First-principles data

[DFT-r2SCAN] rhombohedral Na3LaTa4O12F2 (No. 166): density = 6.73 g/cm^3, energy above the lowest-energy combination of other phases = -20 meV/atom, cohesive energy E_c = 6.60 eV per atom
[DFT-r2SCAN] monoclinic Sc2Zr (No. 12): density = 4.13 g/cm^3, energy above the lowest-energy combination of other phases = 5 meV/atom, cohesive energy E_c = 4.58 eV per atom, total DOS at the Fermi energy = 0.81 per eV per atom
[DFT-r2SCAN] tetragonal Dy4Hg (No. 139): density = 9.73 g/cm^3, total DOS at the Fermi energy = 0.74 per eV per atom
[DFT-r2SCAN] double perovskite Ba2YSbO6: density = 6.44 g/cm^3, energy above the lowest-energy combination of other phases = -110 meV/atom, cohesive energy E_c = 5.73 eV per atom
[DFT-r2SCAN] orthorhombic TaAuBe (No. 63): density = 15.19 g/cm^3, energy above the lowest-energy combination of other phases = -34 meV/atom, cohesive energy E_c = 5.33 eV per atom, total DOS at the Fermi energy = 0.29 per eV per atom
[r²SCAN+rVV10] tetragonal Ba2Ga7Sn (No. 115): density = 6.32 g/cm^3, energy above the lowest-energy combination of other phases = 15 meV/atom, cohesive energy E_c = 3.41 eV per atom, total DOS at the Fermi energy = 0.25 per eV per atom
[DFT-r2SCAN] tetragonal Ba3In2O5Cl2 (No. 139): density = 5.79 g/cm^3, energy above the lowest-energy combination of other phases = -4 meV/atom, cohesive energy E_c = 4.83 eV per atom
[r²SCAN+rVV10] monoclinic Au2Al2TeSe3 (No. 5): density = 6.75 g/cm^3, energy above the lowest-energy combination of other phases = 164 meV/atom, cohesive energy E_c = 3.69 eV per atom